Calculated properties

low-cristobalite SiO2 (101) facet terminated by single silanols at 4.9/nm², O atom (in C4H12NO3Si; bonded to H and O; donating an H bond to O) of the adsorbed product of the step O-SiMe2(NMe2)* + O3 → O-SiMe(NMe2)(CH2-OOOH)* (earlier: SiMe2(NMe2)2 binds at O-H and loses NMe2 as HNMe2), 0.61 nm⁻² coverage
functional: r²SCAN+rVV10
remark: the product may have lower forms
O–H bond length: 0.98 Å
bond length d(O-O): 1.40 Å
H···O distance as donor D in D–H···O: 2.01 Å
height relative to the topmost heavy atom of the surface before adsorption: 1.1 Å

pair of neutral Mn and Sb atoms in vacuum, lowest electronic state found, unrestricted calculation
functional: scalar-relativistic PBE0
remark: unlike r2SCAN's
N↑ − N↓ at 0.3 Å separation: 2
N↑ − N↓ at 0.6 Å separation: 0.00

ethanol on the clean Cu(100) surface, intact molecule, surface coverage 0.99 nm^-2
functional: r²SCAN+rVV10
adsorbate charge state from Bader charge analysis (net charge, electron gain negative): -0.01 e
adsorbate-induced work-function shift, Δφ: -0.76 eV

amorphous Al2O3 slab terminated by 7.2 F per nm², reaction SiMe3(NMe2) → SiMe3* + NMe2* (SiMe3(NMe2) = (dimethylamino)trimethylsilane), surface cell area 1.11 nm², p = 10 Pa
functional: transition-state theory on ωB97M-V//r²SCAN+rVV10
remark: r2SCAN+rVV10 missed its lab check on sticking probabilities; a product has no bond to the surface, and might desorb; one patch of a glass that a learned potential made; the product can fall back, so it assumes a further step that takes 1 s; the slab has a lower form; with estimated vibrations
log10 of the site-normalised net rate (s⁻¹) at 150 °C, parallel reactions not considered: -11.9
log10 of the site-normalised net rate (s⁻¹) at 250 °C, parallel reactions not considered: -9.2
log10 of the site-normalised net rate (s⁻¹) at 350 °C, parallel reactions not considered: -8.4
log10 of the site-normalised net rate (s⁻¹) at 450 °C, parallel reactions not considered: -9.2